DFT results

Q: What does r²SCAN give for the (10-10) surface of Nb2SnC MAX phase (P63/mmc)?
A: The electron work function is 3.7 eV.

Q: What does Boltzmann equation in r2SCAN, with Cu's mass set to 27 give for tetragonal CuAl3As2Se2 (P-4m2, No. 115) (temperature: 300, mass of: Cu, mass: 27.0)?
A: The relative coherence contribution to the lattice thermal conductivity at 300 K (BTE, r2SCAN, one element's mass changed) is 0.28 %, the r2SCAN BTE 4ph share of heat-carrying phonon scattering at T = 300 K with mass substitution on one element is 19.7 %, the phonon MFP at 50% κL accumulation at 300 K from the r2SCAN BTE with the atomic mass of one element modified is 183.9 nm, the a-axis lattice thermal conductivity κ_lat at 300 K with mass substitution on one element (r2SCAN, phonon BTE) is 26.94 W/(m K), the b-direction κph at 300 K from the Peierls–Boltzmann equation at the r²SCAN level, with one element assigned a different atomic mass is 26.94 W/(m K) and the lattice thermal conductivity along the c axis at 300 K (BTE, r2SCAN, one element's mass modified) is 15.57 W/(m K).